compound  system  functional  minimum bond distance r_min(Hf–O) [Å]  longest Hf-O bond distance [Å]  distance from surface Hf to the bonded O atom of the adsorbate [Å]
hydroxylated m-HfO₂(1̄11) slab with 2.3 singly coordinated and 2.3 bridge-bonded OH groups per nm² of surface  surface Hf atom (bonded to 6 O, and to O of the adsorbate; 1.6 Å below the adsorbate-free surface's top heavy atom) beside intact adsorbed SiMe3(OEt), at a coverage of 0.76/nm²  r2SCAN+rVV10  2.07  2.22  2.40